First-principles data

formula  system  method  remark  r(Si-N) [Å]  r(Si-Cl) [Å]  d_Si-Si [Å]  bond length between adsorbate Si and surface N [Å]  vertical offset Δz from the highest non-H atom of the pre-adsorption surface [Å]
β-Si3N4(0001) with 6.0 NH2 and 6.0 NH per nm²  Si atom (in Cl4H3N2Si2; bonded to N, Cl and Si, and to N of the surface) of the adsorbed product of the step N-Si(SiCl3)Cl2* + N2H4 → N-Si(SiCl3)Cl(NHNH2)* + HCl (earlier: Si2Cl6 binds at N-H and loses Cl as HCl; SiCl3 = trichlorosilyl), coverage 0.67 per nm²  r²SCAN+rVV10  the product may have lower forms  1.71  2.08  2.35  1.67  1.6